Calculated properties

Compound, Space group, Case, Theory, Result
Al4As4CaCd7S8, "R3m, #160", "gap: HSE06, wavelength: 589, thickness: 500", "an independent-particle absorption spectrum (r²SCAN+rVV10, shifted to HSE06's gap)", theoretical absorption onset offset E_onset − Eg 0.12 eV; refractive index at 589 nm 2.70; birefringence (λ = 589 nm) 0.003
MgTcO3, R3c, -, r2SCAN, maximum on-site magnetic moment 1.59 μ_B; magnetization 0.00 T; FM stabilisation energy against the most favourable competing order -131 meV per magnetic atom
CuF2FeKO2, "P4/nmm, #129", -, r²SCAN+U, B0 73 GPa
Cl7FeSe, "P1, #1", -, r²SCAN+U+rVV10, B0 13 GPa
C5TaW4 (031), "Amm2, #38", -, r2SCAN, specific surface energy 3.8 J m⁻²
H6SrTi2, "P-1, #2", -, r2SCAN, formation energy per atom -0.4 eV per atom
O2Pb3, "P2_1/m, #11", -, r²SCAN+rVV10, formation energy per atom -1.0 eV per atom
Co15CrZr8, "R-3m, #166", -, r2SCAN, D_calc 8.18 g/cm³; formation energy with respect to competing phases 49 meV per atom; cohesive energy (E_coh) 5.19 eV per atom; density of states at the Fermi level 0.64 per eV per atom
Hf2O5Ti, "P1, #1", -, r²SCAN+U, D_calc 8.33 g/cm³; formation energy with respect to competing phases 53 meV per atom
Al2Fe2Mo3Na2O16, "R3m, #160", -, r²SCAN+U, mean atomic volume 13 Å^3/atom
Cu5FO4, "P-1, #2", -, r2SCAN, formation energy per atom -0.8 eV per atom
LuZrCN, R3m, -, r2SCAN, D_calc 9.19 g/cm³; formation energy with respect to competing phases 99 meV per atom; cohesive energy (E_coh) 7.04 eV per atom; density of states at the Fermi level 0.08 per eV per atom